DFT results

According to r²SCAN + harmonic transition-state theory, Arᵢ migration in nickel monoaluminide (NiAl) [Pm-3m] (argon pressure of 1 bar, dilute limit assumed, ignoring compound formation) (remark: not checked against measurements; the small cell strains the interstitial, raising its energy; the small cell strains the saddle, raising its energy) has a log10 permeability in atoms/(m·s) at 100 °C of -146.6, a log10 permeability in atoms/(m·s) at 400 °C of -74.3 and a log10 permeability in atoms/(m·s) at 800 °C of -40.8.
At the r²SCAN+rVV10 + harmonic transition-state theory on rescaled r²SCAN geometries and vibrations level, P migration by the interstitial mechanism in CuAl2 [I4/mcm] (in the fastest direction, along [001], under 1 bar each of PH3 and H2, as if the solution stayed dilute and no compound formed) (remark: not checked against measurements) shows a log10 permeability in atoms/(m·s) at 100 °C of 4.6, a log10 permeability in atoms/(m·s) at 400 °C of 12.9 and a log10 permeability in atoms/(m·s) at 800 °C of 16.9.
At the RPBE + harmonic transition-state theory on rescaled r²SCAN geometries and vibrations level, Hᵢ migration in ruthenium aluminide (RuAl) [Pm-3m] (1 × 10⁵ Pa H₂, excl. tunneling, ideal dilute solution assumed with no compound forming) (remark: not checked against measurements) shows a log10 permeability in atoms/(m·s) at 100 °C of 9.9, a log10 permeability in atoms/(m·s) at 400 °C of 14.1 and a log10 permeability in atoms/(m·s) at 800 °C of 16.1.
At the r²SCAN + harmonic transition-state theory level, Oᵢ migration in platinum dialuminide (PtAl₂) [Fm-3m] (p(O₂) = 1 bar, dilute-solution approximation, compound formation neglected) (remark: not checked against measurements; a lower, broken-up form of the interstitial isn't counted; beyond the dilute limit, so only a formal value) shows a log10 permeability in atoms/(m·s) at 100 °C of 37.6, a log10 permeability in atoms/(m·s) at 400 °C of 28.8 and a log10 permeability in atoms/(m·s) at 800 °C of 24.9.